First-principles data

A surface O atom (bonded to Si, and to Si of the adsorbate; level with the adsorbate-free surface's top heavy atom) beside the adsorbed product of the step O-SiMe2(NMe2)* + O3 → O-SiMe(NMe2)(CH2-OOOH)* (earlier: SiMe2(NMe2)2 binds at O-H and loses NMe2 as HNMe2) on OH-terminated α-cristobalite SiO2(101) bearing 4.9 single Si–OH groups per square nanometer (coverage 0.61 per nm²) was studied in r²SCAN+rVV10 (remark: the product may have lower forms), where its bond distance R(O–Si) equals 1.61 angstrom and its d(O–Si_ads) equals 1.63 angstrom.